Simulation summary

When CuZnGeO4 (Imma) is calculated with HSE, the formation energy is -1.40 eV/atom.
We ran r²SCAN on KHf3TaC3S2 (R3m) and found that its net magnetic moment is 0.00 μB/atom.
We ran r²SCAN on MgZn2Ge6As8 (P4332) and found that its formation energy is -0.18 eV/atom.
When the (110) Se7S2 surface (C2) is calculated with r2SCAN+rVV10, the surface energy is 0.17 J/m2.